DFT results

Formula; Space group; Case; Functional; Remark; Result
ZrTiSi2; Pmn21; -; r²SCAN; -; density of states within about 0.2 eV of the Fermi level 0.256 states/eV per atom
Au3In; I4/mmm, tetragonal; (100) surface plane, 4.1 Å thick layer; PBE+D3(BJ); doubtful; density of states within about 0.2 eV of the Fermi level 0.264 states/eV per atom
MoRu; P-6m2, hexagonal; -; LDA; -; "density of states within about 0.2 eV of the Fermi level 0.893 states/eV per atom; mean Fermi velocity 5.133 10⁵ m/s"
Li2RhPtGa4; R-3m, rhombohedral; -; AM05; -; density of states within about 0.2 eV of the Fermi level 0.329 states/eV per atom
Co; Fm-3m, cubic; (111) surface plane, 8.1 Å thick layer; PBE; -; "density of states within about 0.2 eV of the Fermi level 0.812 states/eV per atom; spin polarisation near the Fermi level -62.09 %; largest spin moment on one atom 1.788 μB"
L21 LuCu2In; -; (110) surface plane, 9.3 Å thick layer; PBE+D3; -; density of states within about 0.2 eV of the Fermi level 0.526 states/eV per atom
Sn3Ge2Si; P3m1, trigonal; -; PBE; -; density of states within about 0.2 eV of the Fermi level 0.142 states/eV per atom
PtCu2; P-3m1; (11-20) surface, 4.0 Å film; PBE; -; density of states within about 0.2 eV of the Fermi level 0.852 states/eV per atom
BaAl4; I4/mmm, tetragonal; (100) surface plane, 6.8 Å thick layer; r²SCAN; -; density of states within about 0.2 eV of the Fermi level 0.603 states/eV per atom
NiAs-type SnCu; P63/mmc, hexagonal; (10-10) surface plane, 14.3 Å thick layer; PBEsol; -; density of states within about 0.2 eV of the Fermi level 0.436 states/eV per atom
HfPtBi; I4mm; -; PBE; -; "density of states within about 0.2 eV of the Fermi level 0.460 states/eV per atom; mean Fermi velocity 6.327 10⁵ m/s; shear modulus (Hill average) 30.38 GPa; Young's modulus (Hill average) 81.34 GPa; elastic constant C11 155.9 GPa; elastic constant C12 64.89 GPa"
In3AlGaN2Sb3; Cm, monoclinic; -; PBE; -; density of states within about 0.2 eV of the Fermi level 0.177 states/eV per atom